Simulation summary

r2SCAN+U+rVV10 run on monoclinic KBaMnBr5 (C2/c) finished: net moment = 0.62 μB/atom
r2SCAN+U+rVV10 run on rhombohedral RbMnBrCl2 (R-3m) finished: net moment = 0.00 μB/atom
r2SCAN meta-GGA run on cubic V6PtIn (Pm-3) finished: net moment = 0.00 μB/atom
r2SCAN meta-GGA run on cubic HfCoRhAl (F-43m) finished: net moment = 0.00 μB/atom
r2SCAN meta-GGA run on cubic NbNi3Se4 (P-43m) finished: net moment = 0.38 μB/atom
r2SCAN meta-GGA run on tetragonal Co5Ni4 (I4/mmm) finished: net moment = 1.31 μB/atom
r2SCAN meta-GGA run on HfZrZn4 (F-43m) finished: net moment = 0.36 μB/atom
r2SCAN meta-GGA run on tetragonal Cr2Pd9Cu (P4/mmm) finished: net moment = 0.00 μB/atom
r2SCAN+rVV10 run on tetragonal Cu6NbWTe8 (P-4m2) finished: net moment = 0.06 μB/atom
r2SCAN+U run on Li3NiIn2O6 (C2/m) finished: net moment = 0.00 μB/atom
r2SCAN+U+rVV10 run on trigonal TiVI6 (P-31m) finished: net moment = 0.00 μB/atom
r2SCAN meta-GGA run on La3Y3Au4 (Amm2) finished: net moment = 0.04 μB/atom
r2SCAN+U run on tetragonal K2CuP2O7 (P-42_1m) finished: net moment = 0.00 μB/atom
r2SCAN meta-GGA run on hexagonal CrPd5 (P-62m) finished: net moment = 0.00 μB/atom
r2SCAN+U run on Mg14CoMnO16 (P4/mmm) finished: net moment = 0.00 μB/atom
r2SCAN+rVV10 run on CeYSe3 (Cmcm) finished: net moment = 0.20 μB/atom
r2SCAN+U run on triclinic Fe2B2O5 (P-1) finished: net moment = 0.00 μB/atom
r2SCAN meta-GGA run on monoclinic NiPt (C2/m) finished: net moment = 0.62 μB/atom; vs expt.: NiPt (disordered, Fm-3m): saturation moment per atom 0.25 μB (disordered, vibrating sample magnetometer)
r2SCAN+U run on Ca2CoFeO6 (P-1) finished: net moment = 0.70 μB/atom
r2SCAN meta-GGA run on hexagonal YIr2Al3 (P6/mmm) finished: net moment = 0.09 μB/atom
r2SCAN meta-GGA run on orthorhombic MoCr5Ir6 (Immm) finished: net moment = 0.00 μB/atom
r2SCAN+rVV10 run on monoclinic La3GaO (C2/m) finished: net moment = 0.00 μB/atom
r2SCAN+U run on monoclinic Pb2VO(PO4)2 (P2_1/c) finished: net moment = 0.00 μB/atom
r2SCAN+U+rVV10 run on CsKCuCl4 (P21/m) finished: net moment = 0.00 μB/atom